Calculations on copper uranate (P21/c, No. 14) with DFT (r2SCAN) yield a closest U–O contact distance of 1.90 Å and a closest Cu–O contact distance of 1.93 Å. Calculations on bismuth zinc oxyborate (Pba2, No. 32) with DFT (r2SCAN) yield a closest B–O contact distance of 1.35 Å, a closest Zn–O contact distance of 1.93 Å and a closest Bi–O contact distance of 2.15 Å. Calculations on calcium titanate (Cmcm, No. 63) with DFT (r2SCAN) yield a closest Ti–O contact distance of 1.95 Å and a closest Ca–O contact distance of 2.33 Å. With r2SCAN+rVV10, we obtain for InSbS4 (P2/m, No. 10) a closest Sb–S contact distance of 2.50 Å and a closest In–S contact distance of 2.61 Å. Calculations on iron chromium sulfide (C2/m, No. 12) with DFT (r2SCAN) yield a closest Cr–S contact distance of 2.35 Å and a closest Fe–S contact distance of 2.43 Å. Calculations on potassium magnesium carbonate (R-3m, No. 166) with DFT (r2SCAN) yield a closest C–O contact distance of 1.29 Å, a closest Mg–O contact distance of 2.09 Å and a closest K–O contact distance of 2.73 Å. With DFT (r2SCAN), we obtain for AgInCr4Se8 (F-43m, No. 216) a closest Cr–Se contact distance of 2.51 Å, a closest Ag–Se contact distance of 2.59 Å and a closest In–Se contact distance of 2.60 Å. Calculations on TlAgS (Pnma, No. 62) with DFT (r2SCAN) yield a closest Ag–S contact distance of 2.51 Å and a closest Tl–S contact distance of 3.13 Å.